First-principles data

When a sheet of SnPtS₄ is calculated with PBE, the CBM depth below vacuum is 4.8 eV.